DFT results

orthorhombic TiIrSi in Pnma, (010) slab, 5.8 Å thick film by DFT (PBEsol) => work function Φ 4.65 eV